Co2AgCu2 [C2/m]
functional: DFT-PBEsol
density of states within about 0.2 eV of the Fermi energy: 0.935 states/eV per atom
DOS spin polarization near EF: -66.33 %
largest local spin magnetic moment μ_spin: 1.644 μB

MnAu2 intermetallic [I4/mmm, tetragonal], (001)-oriented surface, 4.3 Å film
functional: DFT-r2SCAN
density of states within about 0.2 eV of the Fermi energy: 0.277 states/eV per atom
DOS spin polarization near EF: 8.31 %
largest local spin magnetic moment μ_spin: 4.295 μB

TiMo2 intermetallic [Fmmm, orthorhombic], (001)-oriented surface, 19.7 Å film
functional: DFT-PBE
density of states within about 0.2 eV of the Fermi energy: 1.033 states/eV per atom

TiGePTe2 [R3m, rhombohedral], 2D sheet, 2 layers
functional: PBE+D3(BJ)
density of states within about 0.2 eV of the Fermi energy: 0.447 states/eV per atom